First-principles data

Within DFT-LDA, ReW2TaSe8 (Pmm2, no. 25) (+1.6% strain applied along the [001] axis) is found to have an average DOS within approximately ±0.4 eV of the Fermi level of 0.386 states/eV per atom and a maximum local spin moment of 0.001 Bohr magnetons. Within DFT-LDA, InLiO2 (R-3m, no. 166) is found to have a theoretical Eg (direct) of 1.855 eV. Within MACE-MPA-0+D3(BJ) (machine-learned potential), AlGa2InO6 (Cm, no. 8) (P = 6 GPa) is found to have a volume per atom of 10.3 Å³/atom. LuSH (P4/nmm, no. 129) was studied in DFT (PBE), where its theoretical electronic band gap equals 0.43 eV. MoWN2 (P6_3/mmc, no. 194) was studied in PET-OMat-S (machine-learned potential) (remark: without LO-TO splitting), where its highest Γ-point phonon frequency equals 631 cm⁻¹. Li6CSe (P-6m2) was studied in DFT (PBE), where its ρ_calc equals 2.058 g/cm³, its average nearest-neighbour interatomic distance equals 2.188 Å, its unit-cell parameter a equals 4.084 Å, its length of lattice vector c equals 7.408 Å and its mean bond length between the Se site and its 11 nearest neighbours equals 2.691 Å. Al5P2As2Sb (I-4m2, no. 119) was studied in GFN1-xTB (tight binding), where its frequency of the lowest Γ-point optical mode (negative values denote imaginary frequencies) equals -36.95 cm⁻¹. PdPtCo2 (Pmmm, no. 47) was studied in SevenNet-0 (machine-learned potential), where its K0 equals 190 GPa. Within PBE+D3(BJ), a sheet of BSb is found to have a theoretical electronic band gap of 0.30 eV. NaCl-type SmO was studied in DFT (PBE), where its average DOS within approximately ±0.2 eV of the Fermi level equals 3.366 states/eV per atom, its average vF equals 0.548 10⁵ m/s, its spin polarisation in the vicinity of the Fermi level equals 95.71 % and its maximum local spin moment equals 5.507 Bohr magnetons. Within PBE+D3(BJ), ZrPtS2Se2 (P3m1) is found to have a ρ_calc of 6.529 g/cm³, an average nearest-neighbour interatomic distance of 2.520 Å, a unit-cell parameter a of 3.660 Å, a length of lattice vector c of 22.29 Å and a mean bond length between the Zr site and its 6 nearest neighbours of 2.614 Å. GeSiO4 (C2, no. 5) (P = 9 GPa) was studied in MACE-MPA-0 (machine-learned potential), where its volume per atom equals 12.8 Å³/atom.